Computed values

According to r²SCAN, Cu$_{15}$PtZn$_4$ (#123) has a reflectance (450 nm) of 58 %, a reflectance (550 nm) of 70 %, a reflectance (633 nm) of 79 % and a reflectance (650 nm) of 81 %.

According to r²SCAN, Al$_3$Pt (#63) has a reflectance (450 nm) of 59 %, a reflectance (550 nm) of 57 %, a reflectance (633 nm) of 60 % and a reflectance (650 nm) of 61 %.

At the r²SCAN level, AuCa$_2$Zn$_5$ (#63) shows a reflectance (450 nm) of 71 %, a reflectance (550 nm) of 75 %, a reflectance (633 nm) of 75 % and a reflectance (650 nm) of 75 %.

According to r²SCAN, BaPt$_2$Sn (#62) has a reflectance (450 nm) of 49 %, a reflectance (550 nm) of 51 %, a reflectance (633 nm) of 55 % and a reflectance (650 nm) of 55 %.

At the r²SCAN level, InPd$_2$Sc$_3$ (#123) shows a reflectance (450 nm) of 31 %, a reflectance (550 nm) of 46 %, a reflectance (633 nm) of 52 % and a reflectance (650 nm) of 52 %.

At the r²SCAN level, DyInPt$_2$ (#194) shows a reflectance (450 nm) of 45 %, a reflectance (550 nm) of 48 %, a reflectance (633 nm) of 56 % and a reflectance (650 nm) of 57 %.

According to r²SCAN, Mg$_3$Pd$_2$Y$_2$ (#12) has a reflectance (450 nm) of 53 %, a reflectance (550 nm) of 59 %, a reflectance (633 nm) of 67 % and a reflectance (650 nm) of 68 %.

According to r²SCAN, P$_3$Sc$_5$ (#193) has a reflectance (450 nm) of 36 %, a reflectance (550 nm) of 34 %, a reflectance (633 nm) of 43 % and a reflectance (650 nm) of 45 %.

At the r²SCAN level, Ti2Ta2Nb3 (C2/m) shows a reflectance (450 nm) of 49 %, a reflectance (550 nm) of 50 %, a reflectance (633 nm) of 60 % and a reflectance (650 nm) of 63 %.

According to r²SCAN, IrPd3Ga4 (R3) has a reflectance (450 nm) of 49 %, a reflectance (550 nm) of 50 %, a reflectance (633 nm) of 48 % and a reflectance (650 nm) of 49 %.

At the r²SCAN level, Al$_3$RhSc$_2$ (#194) shows a reflectance (450 nm) of 43 %, a reflectance (550 nm) of 54 %, a reflectance (633 nm) of 58 % and a reflectance (650 nm) of 57 %.

At the r²SCAN level, MoNi (#11) shows a reflectance (450 nm) of 60 %, a reflectance (550 nm) of 62 %, a reflectance (633 nm) of 61 % and a reflectance (650 nm) of 61 %.

At the r2SCAN+rVV10 level, Ag2VSe4 (P-42m) shows a reflectance (450 nm) of 25 %, a reflectance (550 nm) of 27 %, a reflectance (633 nm) of 29 % and a reflectance (650 nm) of 31 %.

According to r²SCAN, Y2CuAg (Amm2) has a reflectance (450 nm) of 44 %, a reflectance (550 nm) of 58 %, a reflectance (633 nm) of 67 % and a reflectance (650 nm) of 67 %.

At the r²SCAN level, PtTa$_5$W$_4$ (#123) shows a reflectance (450 nm) of 50 %, a reflectance (550 nm) of 55 %, a reflectance (633 nm) of 60 % and a reflectance (650 nm) of 60 %.

At the r²SCAN level, MoNiRu$_2$ (#123) shows a reflectance (450 nm) of 71 %, a reflectance (550 nm) of 70 %, a reflectance (633 nm) of 72 % and a reflectance (650 nm) of 72 %.